Computed values

Calculations on a sheet of BN in P-6m2 (3 layers) with rev-vdW-DF2 yield an electron affinity of 1.57 eV. As measured, BN (cubic, F-43m) has an electron affinity of -0.3 eV.
With PBE, we obtain for ferroelectric LiNbO3(11-20) surface in R3c (5.1 Å film) an electron affinity of 2.88 eV. Measurements on LiNbO3 (R3c) find an electron affinity of 1.5 eV.
With PBEsol, we obtain for Ga5P2As2Sb(100) surface in I-4m2 (8.0 Å film) an electron affinity of 4.10 eV.
Calculations on Ga3Al2P3As2(100) surface in Imm2 (7.8 Å film) with PBE yield an electron affinity of 4.02 eV.
Calculations on SiO2(100) surface in P2_1 (13.1 Å film) with PBEsol yield an electron affinity of 4.86 eV. In the lab, SiO2 (amorphous) shows an electron affinity of 0.9 eV (300 K, approximate).
With PBE0@PBE, we obtain for a (010)-oriented surface of CdZn2Se3 (cadmium zinc selenide) in Imm2 (18.7 Å film) an electron affinity of 4.02 eV.
With PBEsol, we obtain for 2H-InAs(11-20) surface (10.7 Å film) an electron affinity of 4.21 eV. Experimentally, InAs (cubic, F-43m) has an electron affinity of 4.9 eV.
Calculations on the (101) surface of Li2PdH4 in I4/mmm (3.7 Å film) with PBE yield an electron affinity of 3.07 eV.
With WC, we obtain for a (11-20)-oriented surface of HgZnTe2 (mercury zinc telluride) in R3m (4.4 Å film) an electron affinity of 3.45 eV.
Calculations on a two-dimensional crystal of SnGeSe3S with PBE yield an electron affinity of 5.58 eV.
Calculations on Ga2AlP2Sb(11-20) surface in P3m1 (6.1 Å film) with PW91 yield an electron affinity of 4.74 eV.
Calculations on a two-dimensional crystal of InGa5Te5Se with PBEsol (remark: doubtful) yield an electron affinity of 4.05 eV.